Simulation summary

* double perovskite MgLa₂GeO₆, substitutional As on the O site, site fraction 1/18: r²SCAN energy of substitution 8.01 eV
* FeIr₆Pt (P4/mmm), substitutional Ag on the Ir site (next to 2 Fe, 8 Ir and 2 Pt), site fraction 1/24: MACE-MPA-0 (machine-learned potential) energy of substitution 1.13 eV
* ordered SrMg₀.₅Zn₀.₅ (R3m), substitutional Cu on the Mg site, site fraction 1/7: PBEsol energy of substitution -0.23 eV
* CaIrO3-type MgGeO₃, substitutional Ti on the Mg site, site fraction 1/6: r2SCAN+D3(BJ)-ATM energy of substitution 1.66 eV
* Heusler VNi₂Al, substitutional Co on the Ni site, site fraction 1/16: SevenNet-l3i5 (machine-learned potential) energy of substitution -0.03 eV
* ordered Mg₀.₅Hg₀.₅Se (P2₁/m), substitutional Cd on the Hg site, site fraction 1/8: r²SCAN energy of substitution -0.72 eV
* TbNiBC (P4/nmm), substitutional Pd on the Ni site, site fraction 1/8: MACE-MPA-0 (machine-learned potential) energy of substitution 0.06 eV
* stannite Cu₂HgSnTe₄, substitutional Zn on the Cu site, site fraction 1/8: PBEsol energy of substitution -0.23 eV
* CaGeO₃ wollastonite (P1̄), substitutional Mn on the Ge site (site 2 of 3), site fraction 1/6: HSE06 energy of substitution 1.53 eV
* Ba₂YZrO₆ (C2/m), substitutional Cl on the O site (5-fold site), site fraction 1/18: r²SCAN energy of substitution -0.43 eV
* ScInMn₂O₆ (R3), substitutional Ge on the In site, site fraction 1/4: GAM (remark: doubtful: it includes the strain energy of another functional's geometry) energy of substitution -0.14 eV
* B11 TiAu, substitutional Cu on the Ti site, site fraction 1/16: PBEsol energy of substitution 1.64 eV
* HfTiSe2Te2 (P3m1), Bi substituting for Te (site 2 of 4), 1 in 12: r2SCAN+D3(BJ)-ATM energy of substitution 1.36 eV
* MgAl₂ (Fddd), substitutional Zn on the Al site (next to 8 Al and 4 Mg), site fraction 1/16: HSE06 (remark: doubtful: it includes the strain energy of another functional's geometry) energy of substitution -0.02 eV
* fluorite-type AuIn₂, substitutional Si on the Au site, site fraction 1/8: MS1 (remark: doubtful: it includes the strain energy of another functional's geometry) energy of substitution 2.04 eV
* Ba₂TiSnO₆ (Pmm2), substitutional P on the O site (site 1 of 5), site fraction 1/24: SevenNet-l3i5 (machine-learned potential) energy of substitution 6.19 eV
* HfRh₄Zn₂Si (P4/mmm), substitutional Ge on the Si site, site fraction 1/4: PBEsol energy of substitution 0.68 eV
* ordered CdSe₀.₃₇₅Te₀.₆₂₅ (Cm), substitutional Hg on the Cd site (site 5 of 5), site fraction 1/16: PBEsol energy of substitution 0.56 eV
* Zr₃TaWC₅ (R3m), substitutional Hf on the Zr site (site 3 of 3), site fraction 1/12: r²SCAN (remark: doubtful: the result may have an error that comes from the set-up or the analysis) energy of substitution -0.52 eV
* Nb₈CN₃ (P3̄m1), substitutional P on the N site (site 2 of 2), site fraction 1/12: PBEsol energy of substitution 2.68 eV
* CaCo₂SiP (I4mm), substitutional Rh on the Co site, site fraction 1/10: SevenNet-0 (machine-learned potential) energy of substitution -0.47 eV
* ordered TaPtSe₂.₅Te₁.₅ (P3m1), substitutional Br on the Se site (site 5 of 5), site fraction 1/20: r2SCAN+D3(BJ)-ATM energy of substitution 0.08 eV
* Al₂SnWO₈ (Cm), substitutional Sb on the Sn site, site fraction 1/4: PBEsol energy of substitution 1.22 eV
* In₅AlPSb₅ (P1), substitutional Cd on the In site (site 2 of 5), site fraction 1/20: OFR2 (remark: doubtful: it includes the strain energy of another functional's geometry) energy of substitution 0.40 eV
* Zr6B2CS3 (P-1), Cl substituting for S (site 1 of 2), 1 in 9: r²SCAN energy of substitution 0.94 eV
* La₃HfBi₅ (P6₃/mcm), substitutional Zr on the La site, site fraction 1/12: PET-OMAD-S (machine-learned potential) energy of substitution 1.49 eV
* ordered Hg₀.₂₅Zn₀.₇₅S (Pm), substitutional Se on the S site (site 3 of 4), site fraction 1/16: r2SCAN+D4 energy of substitution 0.33 eV
* SrLa₂Ag₂Al₇ (C2/m), substitutional Pb on the Ag site, site fraction 1/6: r²SCAN energy of substitution 0.80 eV
* Mg₃Zr₂ (R3̄m), substitutional Nb on the Zr site, site fraction 1/14: PBEsol energy of substitution 0.63 eV
* In₅Ga₂Sb₇ (I4̄m2), substitutional Bi on the Sb site (site 3 of 4), site fraction 1/14: SevenNet-l3i5 (machine-learned potential) energy of substitution 0.33 eV
* BaVO3Cl (Pnma), F substituting for O (2-fold site), 1 in 24: HSE06 energy of substitution -1.04 eV
* BaCu₂Ga₅ (Immm), substitutional Co on the Cu site, site fraction 1/8: r²SCAN energy of substitution -0.07 eV